First-principles data

zinc blende ZnS, σ = 0 / DFT (PBEsol) (remark: not checked against measurements) / energy relative to the wurtzite phase: -5.6 meV per formula unit
reaction Ir(EtCp)(cod)* → Ir(cod)* + (EtCp)* on Ir(111) precovered with 5.6 CO per nm², 1.61 nm² cell, cod: 1,5-cyclooctadiene / rev-vdW-DF2 (remark: this method missed its lab check on clean surfaces' barriers; the barrier may be too high, as the path starts above the reactants' lowest state; DFT didn't follow the whole path; the clean surface's value is doubtful) / difference in gas-referenced transition-state energy between the covered and clean surfaces (covered − clean): 0.24 eV
SiHCl3* → SiCl3* + H* on Br-precovered, Si-terminated tetragonal MoSi2(112) (6.5 Br/nm²), supercell area of 1.24 nm² / harmonic transition-state theory on rev-vdW-DF2 (remark: this method missed its lab check on clean surfaces' barriers; the surface itself rearranges; the layer rearranges into a lower form than its reference; the layer has a lower arrangement that the search missed; counts from the reactant's rearranged layer; the top may be too high, as its layer is in a higher form than the reactant's; may be too fast, as any rise to the separated fragments isn't counted) / log10(kf/s⁻¹) at 200 °C: -4.2 / log10(kf/s⁻¹) at 300 °C: -1.4 / log10(kf/s⁻¹) at 400 °C: 0.6
4H-carborundum, substitutional Ti on the Si site neighboring F in an interstitial position, 4H polytype, charge -1, on the Si site with 4 C at 1.89 to 1.90 Å, atom: F with 2 Si at 1.88 Å, 1 Ti at 1.92 Å and 6 C at 2.26 to 2.34 Å, part of the defect / r2SCAN ΔSCF (remark: such values missed their lab check, which had only other elements) / F 1s binding energy minus that of fluorine substituting for carbon in charge state +1: -2.77 eV / F 1s initial-state CLS vs. F_C (q = +1): -2.75 eV / final-state contribution to the F 1s core-level shift relative to F on the C site in charge state +1: -0.02 eV
monoclinic zirconium(IV) oxide [P21/c], substitutional Be on the Zr site, charge -1, spin 1/2, about C1 symmetry, nucleus: Zr with 7 O at 2.05 to 2.21 Å, 2.2 Å from the atom with the most spin / HSE06 hybrid DFT (remark: this charge is never the stable one; the isotropic part lacks core polarization) / ⁹¹Zr anisotropic hyperfine coupling constant b (A∥ = a + 2b): -0.83 MHz
SiO2(101) (α-cristobalite, 4.9 single silanols/nm²), band of the O-H stretch of weakly hydrogen-bonded OH bonded to Si (the lower in wavenumber of 2 such; one mode per cell) at the reacting site before the step In-O-H* + HfCl4 → In-O-HfCl3* + HCl (earlier: InMe3 binds at O-H and loses Me as CH4, then H2O replaces the grafted group's Me with OH, releasing CH4 (twice)), 1.6 nm² surface cell / rev-vdW-DF2 / mean bond distance of the stretching bonds: 0.980 Å
zinc blende gallium(III) antimonide [F-43m], substitutional Ba on the Ga site / DD-RSH-CAM (remark: an unsure finite-size correction; not converged with the cell's size; a charge may not be stable; this method missed its lab check on levels) / zero-phonon line for electron capture in charge state 0: 0.70 eV
Sb substituting for Zr in amorphous Ni50Zr50, mean across local environments, one per site / PBEsol on r2SCAN geometries (remark: not checked against measurements; a learned potential made the glass; only 2 sites gave a value; sites were chosen for an easy hop of the host's atom) / solute–vacancy binding energy for an adjacent Zr vacancy (positive = attraction): 0.06 eV / energy barrier for hopping into an adjacent Zr vacancy: 0.34 eV